Calculated properties

* rhombohedral BaTiO3 [R3m], Sn on Ba's site: DD-RSH-CAM distance from the Sn atom to its nearest neighbour, O (charge +2) 2.01 Å, displacement of the Sn atom from the lattice site (charge +2) 0.91 Å, distance from the Sn atom to its nearest neighbour, O (charge 0) 2.23 Å, displacement of the Sn atom from the lattice site (charge 0) 0.52 Å